DFT results

Formula	Space group	experiment	Theory	Result
Cu2ZnSiTe4	I-42m	band gap 1.47 eV (tetragonal), band gap 1.47 eV (stannite, 300 K, direct), density 5.77 g/cm³ (stannite, 300 K, X-ray)	HSE06+D3	calculated smallest direct band-gap energy E<sub>g</sub>,dir 1.31 eV; calculated band gap with SOC 0.95 eV; crystal density 5.95 g/cm³; energy relative to competing phases -6 meV/atom
tetragonal ZrNa<sub>4</sub>S<sub>4</sub>	#137	-	HSE06	calculated smallest direct band-gap energy E<sub>g</sub>,dir 3.78 eV